When ordered Ba<sub>0.5</sub>Sr<sub>0.5</sub>Au<sub>2</sub> [#191] is calculated with PET-OMat-S (machine-learned potential), the formation energy is -0.76 eV/atom.